Simulation summary

As measured, Fe2O3 (R-3c) has a formation enthalpy of -825 kJ/mol (dehydrated at 400 C).
Task: estimate the r2SCAN result for Fe2O3 (space group R-3c).
Answer: E_form -1.37 eV atom⁻¹

Q: What does AM05 give for MgScInGa (space group Pmmm)?
A: The atomic volume is 19.5 Å³ per atom.

Q: What does PBE0 give for Ga2Te3 (space group Imm2)?
A: The calculated min. direct gap is 1.766 eV.

Task: estimate the HSE06 result for Ga3Al2As4Sb (space group Cm).
Answer: calculated min. direct gap 1.518 eV and hole eff. mass (directional harmonic avg.) 0.190 m₀

Q: What does PBEsol give for Al2NP (space group Pmn21)?
A: The bulk modulus K is 119 GPa.

Task: estimate the r2SCAN result for Na3AgTe (space group P63/m) (remark: doubtful).
Answer: density of states within about 0.2 eV of the Fermi energy 0.190 states/eV per atom

Q: What does r2SCAN give for Sn2GePb5 (space group Pm)?
A: The lowest Γ-point phonon frequency excluding acoustic modes (imaginary reported as negative) is 10.10 1/cm.

Q: What does AM05 give for La2AgIn3 (space group P3m1) (at 3 GPa)?
A: The atomic volume is 25.6 Å³ per atom.